Simulation summary

Compound	Space group	System	Theory	Mean outward relaxation of the nearest neighbours around the defect [Å]	Largest displacement magnitude among host-lattice atoms [Å]
Nb2W3	No. 139	neutral antisite tungsten on the niobium sublattice (W_Nb), 25-atom simulation cell	r²SCAN	-0.018	0.019
As2Te3	No. 12	neutral missing tellurium atom (v_Te) (site 2 of 3), 30-atom simulation cell	PBE+D3(BJ)	0.152	0.642
ordered HfTa0.5Nb0.5N2	No. 156	neutral antisite tantalum on the niobium sublattice (Ta_Nb), 32-atom simulation cell	r²SCAN	-0.018	0.020
MgZnSiGeO6	R3	neutral Ge vacancy, 40-atom cell	GGA-PBE	0.219	0.363
GeSiN2O	Cm	neutral Ge vacancy, 30-atom cell	GGA-PBE	-0.003	0.287
orthorhombic LiMgN	-	neutral missing nitrogen atom (v_N), 24-atom simulation cell	GGA-PBEsol	0.089	0.170
γ-InSe	No. 160	neutral missing selenium atom (v_Se) (site 1 of 2), 28-atom simulation cell	r2SCAN+D3(BJ)	-0.318	0.363
CaMgSi	Pnma	neutral Mg-on-Si antisite, 24-atom cell	GGA-PBEsol	0.103	0.121
MoSSe	No. 187	neutral antisite molybdenum on the selenium sublattice (Mo_Se), 24-atom simulation cell	rev-vdW-DF2	-0.065	0.071
ScZr2CN2	P3m1	neutral Zr vacancy (next to 3 C and 3 N), 24-atom cell	GGA-PBEsol	0.095	0.129
AlIn2P3	No. 156	neutral missing aluminum atom (v_Al), 24-atom simulation cell	GGA-PBE	0.078	0.338
As5Ga3In3P	No. 25	neutral missing arsenic atom (v_As) (site 2 of 3), 24-atom simulation cell	r²SCAN	-0.109	0.552
Mo2Nb	No. 164	neutral missing niobium atom (v_Nb), 27-atom simulation cell	r²SCAN	-0.051	0.106
HgLiNa	No. 187	neutral antisite lithium on the mercury sublattice (Li_Hg), 36-atom simulation cell	GGA-PBE	0.037	0.721
ordered Cd0.6Zn0.4S0.6Se0.4	No. 8	neutral missing sulfur atom (v_S) (next to 4 Cd), 30-atom simulation cell	r²SCAN	-0.415	0.587
orthorhombic AlO3Y	-	neutral missing aluminum atom (v_Al), 40-atom simulation cell	r²SCAN	0.137	0.194